First-principles data

compound & symmetry & functional & K0 [GPa] \\
\hline
Ra2BaUO6 & P1 & r2SCAN & 75 \\